Sn2WMoS8 in Pmm2, +3% uniaxial strain along [100]; r2SCAN+rVV10; density of states within about 0.4 eV of the Fermi level: 0.284 states/eV per atom
K2AgSbCl6 in Fm-3m, at 4 GPa; GGA-PBEsol; volume: 26.0 Å³ per atom
VNiSi (vanadium nickel silicide) in No. 216, +3.38% shear deformation between [001] and [110]; GGA-PBE; density of states within about 0.2 eV of the Fermi level: 1.313 states/eV per atom; mean Fermi velocity: 1.446 10⁵ m/s; spin polarisation near the Fermi level: 78.13 %; largest spin moment on one atom: 0.717 μB
Zn$_{2}$SnGeO$_{6}$ in No. 146, -1.5% biaxial strain parallel to (0001); SevenNet-l3i5 (machine-learned potential); volume: 10.7 Å³ per atom
Be-V compound Be$_{12}$V in No. 139; WC; calculated band gap: 0.00 eV; vs expt.: band gap 0 eV (a metal, no gap)
CuRhAs in P-62m; PET-OMat-S (machine-learned potential); shear modulus (Hill average): 14.68 GPa; Young's modulus (Hill average): 42.62 GPa; elastic constant C11: 210.8 GPa; elastic constant C12: 147.8 GPa; elastic constant C13: 122.6 GPa; elastic constant C33: 147.2 GPa
La4HfTi3O14 in R-3m, -3.6% biaxial strain in the (0001) plane, other dimensions held; GGA-PBE (remark: doubtful); electron effective mass: 1.09 electron masses
A15 niobium-germanium, -1% biaxial strain parallel to (110); DFT-LDA; density of states within about 0.2 eV of the Fermi level: 1.284 states/eV per atom; energy relative to the unstrained cell: 3.138 meV/atom; mean in-plane stress, positive in tension: -3.141 GPa
CoF2 in P42/mnm, -4.5% biaxial strain in the (001) plane; GGA-PBEsol (remark: doubtful); energy relative to the unstrained cell: 25.37 meV/atom
NaCl-type strontium sulfide, +1% strain applied along the [001] axis; WC (remark: without LO-TO splitting); highest zone-center phonon: 195 cm⁻¹; vs expt.: unstrained SrS (Fm-3m): zone-centre TO phonon 185 cm⁻¹
V5Si3 in P63/mcm; RPBE (remark: doubtful: the average over energy may be far from the value at the Fermi level itself, and can even change the other way); density of states within about 0.4 eV of the Fermi level: 0.911 states/eV per atom
Ag3AuCu2Sn2 in Pm, +1.5% biaxial strain in the (010) plane; GGA-PBEsol; density of states within about 0.2 eV of the Fermi level: 0.263 states/eV per atom; mean in-plane stress, positive in tension: 1.342 GPa